Simulation summary

According to RPBE on r2SCAN geometries, Sb_Ti substitutional defect in amorphous Ru<sub>50</sub>Ti<sub>50</sub> (average over sites) (remark: not checked against measurements; a learned potential made the glass; only 1 site gave a value) has an E<sub>sub</sub> (vs. bulk Sb and bulk Ti) of 0.64 eV.
At the BEEF-vdW on rescaled rev-vdW-DF2 geometries level, substitutional Sc at a lattice site 2.2 Å below the stepped Ir(211) surface (remark: the same calculation in rev-vdW-DF2 missed its lab check on pure metals) shows a substitution energy E<sub>sub</sub> (Sc on the Ir site, elemental solid reference states) of -2.53 eV and a segregation energy relative to the equivalent site 4.6 Å below the surface (negative if this site is favored) of -0.59 eV.
At the DFT-r2SCAN level, Sb on Ti's site in amorphous Ti47N33O20 (mean over sites) (remark: not checked against measurements; a learned potential made the glass) shows an E<sub>sub</sub> (vs. bulk Sb and bulk Ti) of 5.98 eV.
According to PBEsol on r2SCAN geometries, Sb_Ti substitutional defect in amorphous Ti<sub>42</sub>Si<sub>8</sub>N<sub>50</sub> (average over sites) (remark: not checked against measurements; a learned potential made the glass) has an E<sub>sub</sub> (vs. bulk Sb and bulk Ti) of 4.31 eV.
According to DFT-r2SCAN, Zr_Ti substitutional defect in amorphous TiB<sub>2</sub> (average over sites) (remark: not checked against measurements; a learned potential made the glass) has an E<sub>sub</sub> (vs. bulk Zr and bulk Ti) of 0.44 eV.
At the rev-vdW-DF2 level, a single substitutional Pd impurity in the surface plane of Ta(110) (remark: this method missed its lab check on pure metals) shows a substitution energy E<sub>sub</sub> (Pd on the Ta site, elemental solid reference states) of -1.14 eV and a segregation energy relative to the equivalent site 4.6 Å below the surface (negative if this site is favored) of -0.32 eV.
At the r2SCAN+rVV10 on rescaled rev-vdW-DF2 geometries level, Ir in place of one Ta atom 1.3 Å below the Al-terminated Al3Ta(110) surface (remark: the same calculation in rev-vdW-DF2 missed its lab check on pure metals) shows a substitution energy E<sub>sub</sub> (Ir on the Ta site, elemental solid reference states) of 0.02 eV and a segregation energy relative to the equivalent site 4.0 Å below the surface (negative if this site is favored) of 0.06 eV.
According to r2SCAN+rVV10 on rescaled rev-vdW-DF2 geometries, one substitutional zirconium atom on the molybdenum sublattice 0.1 Å beneath the Mo/Si-terminated (110) facet of tetragonal-phase MoSi<sub>2</sub> (remark: the same calculation in rev-vdW-DF2 missed its lab check on pure metals) has a substitution energy E<sub>sub</sub> (Zr on the Mo site, elemental solid reference states) of -0.61 eV and a segregation energy relative to the equivalent site 4.6 Å below the surface (negative if this site is favored) of -1.84 eV.